We ran r²SCAN on Sr$_{4}$GeSeBr$_{2}$ in P2/m and found that its Br-site bond length averaged over the 6 nearest neighbours is 3.388 Å. When Pb$_{2}$HgS$_{2}$Br$_{2}$ in C2/m is calculated with rev-vdW-DF2, the Br-site bond length averaged over the 6 nearest neighbours is 3.375 Å.